DFT results

[PBEsol on r2SCAN+rVV10 geometries] (111)-oriented polar orthorhombic Hf0.5Zr0.5O2 (space group Pca2_1) between short-circuited (0001)-oriented ruthenium electrodes, 6 cation planes thick, ordered alloy, hcp Ru strained to fit the film, abrupt single-domain model, polarization counted from cubic fluorite, with 1 O added for each outermost cation at its top interface, polarized away from the top interface (remark: not checked against measurements; includes any change in the interface's reconstruction): energy change from the stoichiometric interface (relative to O2 at 0 K, uncorrected) = -2.21 eV per O added